Simulation summary

crystal; system; theory; remark; result
the reaction CH2CH* + O* → CH2C* + OH* on Ir(111); -; r2SCAN+rVV10//rev-vdW-DF2; not checked against measurements; reaction energy (each species adsorbed separately) -0.31 eV
amorphous SiO2 with 4.1 Si-CH3 per nm²; reaction Ru(tmm)(CO)3 → Ru(tmm)(CO)2* + CO (Ru(tmm)(CO)3 = tricarbonyl(trimethylenemethane)ruthenium), 1.45 nm² cell; rev-vdW-DF2//r2SCAN+rVV10; "not checked against measurements; may include the release of crowding strain; one patch of a glass that a learned potential made; the slab may have a lower form"; "reaction energy (from the separated reactants to the adsorbed products) 1.00 eV; reaction energy (from the separated reactants to the separated products) 1.21 eV; desorption energy of the gaseous product 0.21 eV"